DFT results

Calculations on a neutral O vacancy (next to 1 As) in Y2MnAsO8 (I-4m2) (36-atom cell) with HSE06 yield a calculated max. energy gap near EF of 2.652 eV, a calculated highest occupied to lowest unoccupied eigenvalue gap of 2.652 eV, a net spin magnetic moment per cell of 6 Bohr magnetons and a max. atomic spin moment ms of 1.619 Bohr magnetons.

With r2SCAN0, we obtain for Sr on the Ca site (SrCa) (site 3 of 3) in CaGeO3 wollastonite (P-1) (site fraction 1/6) a calculated max. energy gap near EF of 6.632 eV and a calculated highest occupied to lowest unoccupied eigenvalue gap of 6.632 eV.

With HSE06, we obtain for Hf on the Pb site (HfPb) (site 1 of 2) in Pb3O4 (Pbam) (site fraction 1/12) a calculated max. energy gap near EF of 1.940 eV and a calculated highest occupied to lowest unoccupied eigenvalue gap of 1.940 eV. Experimentally, undoped Pb3O4 (red lead, P42/mbc) has a band gap of 2.25 eV.

Calculations on Tl2PdBr4 (P4/mmm) with r2SCAN0 (remark: doubtful) yield a calculated max. energy gap near EF of 2.642 eV.

Calculations on a neutral S-on-Te antisite (STe) (site 1 of 2) in TeS (P2_12_12_1) (32-atom simulation cell) with MVS yield a calculated max. energy gap near EF of 1.378 eV and a calculated highest occupied to lowest unoccupied eigenvalue gap of 1.378 eV.

Calculations on NaHF2 (R-3m) with HSE06@PBE yield a calculated max. energy gap near EF of 9.322 eV and a calculated highest occupied to lowest unoccupied eigenvalue gap of 9.322 eV.

With GW (G0W0 from r2SCAN), we obtain for S on the Se site (SSe) (next to 1 Cd, 2 Hg and 1 Zn) in Cd2HgZn3Se6 (Cm) (site fraction 1/18) a calculated max. energy gap near EF of 1.337 eV and a calculated highest occupied to lowest unoccupied eigenvalue gap of 1.337 eV.

Calculations on P on the N site (PN) (site 1 of 4) in ScIn3Al4N8 (C2) (site fraction 1/16) with r2SCANh yield a calculated max. energy gap near EF of 2.072 eV and a calculated highest occupied to lowest unoccupied eigenvalue gap of 2.072 eV.

With HSE06, we obtain for a neutral Sr interstitial in Cs2Sr2AsSb (P4mm) (24-atom cell) a calculated max. energy gap near EF of 1.004 eV and a calculated highest occupied to lowest unoccupied eigenvalue gap of 0.712 eV.

With HSE06, we obtain for a neutral Se vacancy (site 1 of 2) in a sheet of NbSe2I2 (30-atom cell) a calculated max. energy gap near EF of 2.104 eV and a calculated highest occupied to lowest unoccupied eigenvalue gap of 2.104 eV.

Calculations on a neutral Te vacancy defect (VTe) (site 2 of 2) in MgGa2Se2Te2 (P1) (35-atom simulation cell) with HSE06 yield a calculated max. energy gap near EF of 2.137 eV and a calculated highest occupied to lowest unoccupied eigenvalue gap of 2.137 eV.

Calculations on Hg substituting for Al in Y3AlC (Pm-3m) (1 in 8) with r2SCAN0 (remark: doubtful) yield a calculated max. energy gap near EF of 0.380 eV, a calculated highest occupied to lowest unoccupied eigenvalue gap of 0.380 eV and a net spin magnetic moment per cell of 5 Bohr magnetons.

With r2SCAN+SOC, we obtain for S substituting for Te (site 6 of 6) in Be2HgZn3Te6 (Cm) (1 in 18) a calculated max. energy gap near EF of 1.157 eV and a calculated highest occupied to lowest unoccupied eigenvalue gap of 1.157 eV.

With N12, we obtain for a neutral Sb vacancy defect (VSb) (next to 2 Al and 2 In) in In3Al2AsSb4 (C2) (30-atom simulation cell) a calculated max. energy gap near EF of 0.333 eV and a calculated highest occupied to lowest unoccupied eigenvalue gap of 0.000 eV.

With r2SCAN+D4, we obtain for Cl substituting for S (next to 2 Cd and 2 Mg) in MgCd3S4 (P-4m2) (1 in 16) a calculated max. energy gap near EF of 1.856 eV and a calculated highest occupied to lowest unoccupied eigenvalue gap of 0.000 eV.

Calculations on Si on the In site (SiIn) in InGa2Al3As6 (Pmm2) (site fraction 1/4) with LDA yield a calculated max. energy gap near EF of 0.736 eV and a calculated highest occupied to lowest unoccupied eigenvalue gap of 0.000 eV.

With M06, we obtain for 6H-ZnS (P6_3mc) a calculated max. energy gap near EF of 4.009 eV and a calculated highest occupied to lowest unoccupied eigenvalue gap of 4.009 eV. As measured, ZnS (P63mc) has a band gap of 3.84 eV (6H).

Calculations on Bi on the S site (BiS) in Cd4SSeTe2 (I-42m) (site fraction 1/4) with HSE06 yield a calculated max. energy gap near EF of 0.743 eV and a calculated highest occupied to lowest unoccupied eigenvalue gap of 0.000 eV.

Calculations on a neutral Zn vacancy defect (VZn) (site 4 of 6) in Zn3SSe2 (P3m1) (36-atom simulation cell) with DD-PBE0 (remark: doubtful: the k-mesh, or the interpolation on it, may be too coarse) yield a calculated max. energy gap near EF of 2.225 eV, a net spin magnetic moment per cell of 0.500 Bohr magnetons and a max. atomic spin moment ms of 0.061 Bohr magnetons.

Calculations on Al on the Cd site (AlCd) in Pb2CdSn3S6 (P-1) (site fraction 1/4) with LDA yield a calculated max. energy gap near EF of 0.338 eV and a calculated highest occupied to lowest unoccupied eigenvalue gap of 0.000 eV.

Calculations on a neutral Si-on-Ge antisite (SiGe) in Si5CGe4 (I-4) (40-atom simulation cell) with optPBE-vdW yield a calculated max. energy gap near EF of 0.680 eV and a calculated highest occupied to lowest unoccupied eigenvalue gap of 0.680 eV.

Calculations on Ga on the Fe site (GaFe) in Li2FeBr4 (Cmmm) (site fraction 1/4) with HSE06 (remark: doubtful: two programs disagree under PBEsol) yield a calculated max. energy gap near EF of 1.429 eV.

Calculations on a neutral Se vacancy defect (VSe) (site 5 of 7) in Cd7HgSe7Te (Cm) (32-atom simulation cell) with HISS yield a calculated max. energy gap near EF of 1.672 eV and a calculated highest occupied to lowest unoccupied eigenvalue gap of 1.672 eV.

Calculations on Mo on the Sn site (MoSn) in LiNbO3-type ZnSnO3 (site fraction 1/8) with PBEsol yield a calculated max. energy gap near EF of 1.535 eV and a calculated highest occupied to lowest unoccupied eigenvalue gap of 0.000 eV. Measurements on undoped ZnSnO3 (R3c) find a band gap of 3.4 eV.

With r²SCAN, we obtain for In on the Pb site (InPb) (site 4 of 4) in Pb7STe6 (P-1) (site fraction 1/14) a calculated max. energy gap near EF of 0.252 eV and a calculated highest occupied to lowest unoccupied eigenvalue gap of 0.000 eV.

With HSE06, we obtain for Cs on the Ba site (Cs_Ba) (7-fold site) in Ba3VO6 (Cmc2_1) (Cs doping level: 8.33%) (remark: doubtful) a calculated max. energy gap near EF of 1.487 eV.

With B3LYP, we obtain for a neutral Se vacancy defect (VSe) (next to 4 Zn) in Hg3Zn3Se2Te4 (Pmm2) (24-atom simulation cell) a calculated max. energy gap near EF of 1.398 eV and a calculated highest occupied to lowest unoccupied eigenvalue gap of 1.398 eV.

With HSE06, we obtain for O on the Cl site (OCl) (2-fold site) in KMnCl3 (I4/mcm) (site fraction 1/24) a calculated max. energy gap near EF of 2.561 eV, a calculated highest occupied to lowest unoccupied eigenvalue gap of 2.561 eV, a net spin magnetic moment per cell of 1 Bohr magnetons and a max. atomic spin moment ms of 4.589 Bohr magnetons.

With HSE06, we obtain for B on the Ge site (BGe) in Cu2CoGeS4 (I-42m) (site fraction 1/4) (remark: not the ground state; doubtful: the moment doesn't fit the electron count, so bands are partly filled on this k-mesh) a calculated max. energy gap near EF of 1.150 eV, a calculated highest occupied to lowest unoccupied eigenvalue gap of 0.000 eV, a net spin magnetic moment per cell of 11.5 Bohr magnetons and a max. atomic spin moment ms of 2.506 Bohr magnetons.

Calculations on a neutral O vacancy (site 3 of 8) in Ti3SiO8 (Cm) (36-atom cell) with vdW-DF-C09 yield a calculated max. energy gap near EF of 2.670 eV and a calculated highest occupied to lowest unoccupied eigenvalue gap of 0.038 eV.

Calculations on Zn substituting for Al (site 1 of 2) in RbAlS2 (C2) (12.5% Zn) with PBEsol yield a calculated max. energy gap near EF of 3.191 eV and a calculated highest occupied to lowest unoccupied eigenvalue gap of 0.000 eV.

With LDA, we obtain for LaOH (R-3m) a calculated max. energy gap near EF of 2.752 eV and a calculated highest occupied to lowest unoccupied eigenvalue gap of 2.752 eV.